Calculated properties

Calculations on Sn incorporated on the Hf sublattice neighboring F in an interstitial position in monoclinic hafnium(IV) oxide (P2_1/c) (q = -3) with r²SCAN yield a Q_Hf (Bader, single atom at r = 3.8 Å from the defect centre) of 2.65 e and a Q_O (Bader, single atom at r = 3.9 Å from the defect centre) of -1.27 e. Calculations on a Hf atom (bonded to 4 I, and to 2 N of the surface) of intact adsorbed HfI4 on non-crystalline Si3N4 functionalized with NH2 at 4.3 groups/nm² and NH at 4.3 groups/nm² (at a coverage of 0.86/nm²) with r2SCAN on r2SCAN+rVV10 geometries (remark: one small patch, and a learned potential made the glass; the surface is metastable, as it has a lower form; at best metastable, as a reacted form is lower; less sure, as electrons probably drifted into a level that the hole pulls down) yield a QTAIM charge of Hf in the presence of the core hole, including the hole's charge of 1.92 e and a change in adsorbate Bader electron population from the ground state to the core-hole state (overestimates electron transfer) of 0.32.